Computed values

Pd6BBi2 (space group Fm-3m), Ge substituting for Bi, 1 in 8 by PBEsol => DOS within ~0.4 eV of EF 0.639 states/eV per atom
lithium lanthanum titanium oxide (LiLa₄Ti₃O₁₂) (space group P-1), neutral antisite La on the Ti sublattice (site 1 of 3), 40-atom simulation cell by r2SCAN => DOS within ~0.4 eV of EF 0.114 states/eV per atom, spin polarisation near the Fermi level 58.24 %, total spin moment per cell 1 μB, highest spin moment of any atom 0.227 μB
Cs2KCrBr6 (space group Fm-3m), (110) surface, 11.8 Å film by HSE06 => magnetic moment 0.30 Bohr magnetons per atom
Ba₄Mg₅Y intermetallic, (110) surface slab, ~12 Å thick, indexed on the ordered crystal's axes, outermost Ba replaced by La by PBEsol => theoretical band gap Eg 0.00 eV
SrMg2Zn9 (space group C2/m) by HSE03 => DOS within ~0.4 eV of EF 0.267 states/eV per atom
PrSF (space group P4/nmm) by r2SCAN => highest spin moment of any atom 1.859 μB
nickel indium telluride (Ni₂InTe) (space group Pbcm), neutral antisite Te on the In sublattice, 32-atom simulation cell by LDA => DOS within ~0.4 eV of EF 0.586 states/eV per atom
Au₃In₃Sn₂ intermetallic (space group Pmm2) by r2SCAN-L => DOS within ~0.2 eV of EF 0.407 states/eV per atom
YNiAl5 (space group P4/mmm) by TM => DOS within ~0.4 eV of EF 0.335 states/eV per atom
Sr2CoVO6 (space group Fm-3m) by PBEsol+SOC (remark: doubtful: the gap is so narrow that the bands may be crossed or inverted) => theoretical band gap Eg 0.13 eV
chalcopyrite-type ZnSnSb₂, Na at the Zn position, 1/8 substitution by r2SCAN+SOC (remark: doubtful: it includes the strain energy of another functional's geometry) => ΔE_sub 0.68 eV
VIr₅ intermetallic (space group Cmmm), (100) face, 5.7 Å thick layer by HSE06 => theoretical band gap Eg 0.00 eV
Ca2ZnGa4Al3 (space group P-4m2), Ag substituting for Zn, 1 in 4 by vdW-DF3-opt1 => DOS within ~0.4 eV of EF 0.234 states/eV per atom
CsUCuS3 (space group Cmcm), Cd substituting for Cu, 25% Cd by LDA => DOS within ~0.4 eV of EF 1.110 states/eV per atom, spin polarisation near the Fermi level 95.62 %, total spin moment per cell 8.999 μB, highest spin moment of any atom 1.908 μB
calcium copper arsenide (CaCuAs) (space group P-6m2), (11-20) face, 10.2 Å thick layer by r2SCAN+rVV10 => DOS within ~0.2 eV of EF 0.129 states/eV per atom
YNi₃Zn₂ intermetallic (space group Cmmm), neutral Ni monovacancy (12-fold site), 36-atom simulation cell by HSE06 => DOS within ~0.4 eV of EF 0.448 states/eV per atom